Simulation summary

lanthanum copper oxyselenide (space group #129), (001) biaxial strain, ε = +1% | PET-OMAD-S (machine-learned potential) | energy relative to the unstrained cell: 1.563 meV/atom | mean in-plane stress, positive in tension: 1.468 GPa
Al<sub>2</sub>WTi (space group #47), sheared by +4.5% between the [001] and [010] axes | EAM (force field) | energy relative to the unstrained cell: 3.757 meV/atom | shear stress: 1.533 GPa
Nb<sub>3</sub>TaP<sub>4</sub> (space group #5), -0.5% uniaxial strain parallel to [100] | rev-vdW-DF2 | energy relative to the unstrained cell: 0.460 meV/atom | uniaxial stress, positive in tension: -1.836 GPa
NaCl-type caesium fluoride, (001) biaxial strain, ε = +3% | PBEsol+D3 | energy relative to the unstrained cell: 7.792 meV/atom | mean in-plane stress, positive in tension: 1.485 GPa
pre-perovskite lead titanium oxide, (001) biaxial strain, ε = -1.5% | PBE | energy relative to the unstrained cell: 2.106 meV/atom | mean in-plane stress, positive in tension: -1.254 GPa
WTi (space group #221), (001) biaxial strain, ε = +1% | EAM (force field) | energy relative to the unstrained cell: 3.174 meV/atom | mean in-plane stress, positive in tension: 3.063 GPa
cubic perovskite cesium lead trichloride, (111) biaxial strain, ε = +1.6% | PBE | energy relative to the unstrained cell: 1.425 meV/atom | mean in-plane stress, positive in tension: 0.379 GPa
cubic strontium titanium oxide, +1.6% uniaxial strain parallel to [111] | rigid-ion Morse (force field) | energy relative to the unstrained cell: 2.861 meV/atom | uniaxial stress, positive in tension: 4.730 GPa
GaSc3O6 (space group R3), +1% biaxial strain in the (0001) plane, other dimensions held | PET-OMat-S (machine-learned potential) | energy relative to the unstrained cell: 3.169 meV/atom | mean in-plane stress, positive in tension: 4.309 GPa
Bi<sub>3</sub>SbS<sub>3</sub>Te<sub>3</sub>, 2D sheet, biaxially strained in plane by -1% | MACE-MPA-0 (machine-learned potential) | energy relative to the unstrained cell: 1.334 meV/atom | mean in-plane stress, positive in tension: -0.709 N/m
Nb8AsP7 (space group C2), +4.5% shear strain between [100] and [010] | PBE | energy relative to the unstrained cell: 10.38 meV/atom | shear stress: 4.681 GPa
Ge<sub>3</sub>Si<sub>2</sub>C<sub>3</sub> (space group #6), (100) biaxial strain, ε = +2.4% | MACE-MPA-0 (machine-learned potential) | energy relative to the unstrained cell: 7.575 meV/atom | mean in-plane stress, positive in tension: 3.539 GPa
AlTa<sub>8</sub>TiC<sub>6</sub> (space group #187), +2.4% (0001) biaxial strain, out-of-plane dimension fixed | MACE-MPA-0 (machine-learned potential) | energy relative to the unstrained cell: 27.59 meV/atom | mean in-plane stress, positive in tension: 13.34 GPa
GeHf3O8 (space group C2), +3.38% shear strain between [001] and [010] | r2SCAN+rVV10 (remark: doubtful: it includes the strain energy of another functional's geometry) | energy relative to the unstrained cell: 1.988 meV/atom
AlGa<sub>3</sub>In<sub>3</sub>Sb<sub>7</sub> (space group #160), -1% uniaxial strain parallel to [0001] | PBE | energy relative to the unstrained cell: 0.794 meV/atom | uniaxial stress, positive in tension: -0.741 GPa
cesium hexaiodoplatinate (space group #225), (111) biaxial strain, ε = +2.4% | r2SCAN+rVV10 | energy relative to the unstrained cell: 3.819 meV/atom | mean in-plane stress, positive in tension: 0.602 GPa
indium(III) phosphide, (110) biaxial strain, ε = +2.4% | LDA | energy relative to the unstrained cell: 11.92 meV/atom | mean in-plane stress, positive in tension: 3.163 GPa
GeSi<sub>5</sub>C<sub>2</sub> (space group #25), (001) biaxial strain, ε = -0.5% | GFN1-xTB (tight binding) | energy relative to the unstrained cell: 0.565 meV/atom | mean in-plane stress, positive in tension: -1.081 GPa
AlGa<sub>3</sub>O<sub>6</sub> (space group #8), +1.2% uniaxial strain parallel to [100] | PBEsol | energy relative to the unstrained cell: 0.622 meV/atom | uniaxial stress, positive in tension: 1.840 GPa
Ti<sub>2</sub>CaSrO<sub>6</sub> (space group #99), (001) biaxial strain, ε = +2.4% | rigid-ion Morse (force field) (remark: doubtful) | energy relative to the unstrained cell: 11.03 meV/atom | mean in-plane stress, positive in tension: 6.023 GPa
copper(I) chromite (space group #12), (001) biaxial strain, ε = -0.5% | PET-OMat-S (machine-learned potential) (remark: doubtful) | energy relative to the unstrained cell: 0.405 meV/atom | mean in-plane stress, positive in tension: -1.133 GPa
AlGa<sub>2</sub>N<sub>3</sub> (space group #8), (001) biaxial strain, ε = -0.75% | PBE | energy relative to the unstrained cell: 1.484 meV/atom | mean in-plane stress, positive in tension: -2.686 GPa
BST 50/50 (space group #99), (110) biaxial strain, ε = +2% | PBEsol | energy relative to the unstrained cell: 8.138 meV/atom | mean in-plane stress, positive in tension: 5.234 GPa
Ba2LaCu3O7 (space group Pmmm), -0.8% biaxial strain in the (001) plane | PBEsol | energy relative to the unstrained cell: 1.695 meV/atom | mean in-plane stress, positive in tension: -2.261 GPa
CuInSe2 (space group P-4m2), +2% uniaxial strain along [001] | PET-OMat-S (machine-learned potential) | energy relative to the unstrained cell: 1.122 meV/atom | uniaxial stress, positive in tension: 0.718 GPa
WSSe (space group #164), -0.75% uniaxial strain parallel to [11-20] | CHGNet 0.3.0+D3(BJ) (machine-learned potential) | energy relative to the unstrained cell: 0.250 meV/atom | uniaxial stress, positive in tension: -0.609 GPa
α-TiNBr (space group Pmmn), +1.5% biaxial strain in the (001) plane, other dimensions held | PBE+D3(BJ) | energy relative to the unstrained cell: 5.709 meV/atom | mean in-plane stress, positive in tension: 3.381 GPa
AlGa<sub>3</sub>N<sub>4</sub> (space group #215), -1% uniaxial strain parallel to [111] | GFN1-xTB (tight binding) | energy relative to the unstrained cell: 0.669 meV/atom | uniaxial stress, positive in tension: -1.686 GPa
W3MoS8, sheet, +2% uniaxial strain in its plane, at right angles to a shortest lattice vector, other dimensions held | Stillinger-Weber (force field) | energy relative to the unstrained cell: 4.199 meV/atom | uniaxial stress, positive in tension: 2.346 N/m
Ga<sub>4</sub>As<sub>3</sub>Sb (space group #8), +1.5% (001) biaxial strain, out-of-plane dimension fixed | PET-OMat-S (machine-learned potential) | energy relative to the unstrained cell: 4.493 meV/atom | mean in-plane stress, positive in tension: 1.833 GPa
CoPd2Au2Cu (space group Pm), +2% biaxial strain in the (001) plane | PET-OMat-S (machine-learned potential) | energy relative to the unstrained cell: 7.781 meV/atom | mean in-plane stress, positive in tension: 3.899 GPa
barium titanium oxide (space group #38), (001) biaxial strain, ε = +1% | MACE-MPA-0 (machine-learned potential) | energy relative to the unstrained cell: 2.468 meV/atom | mean in-plane stress, positive in tension: 2.867 GPa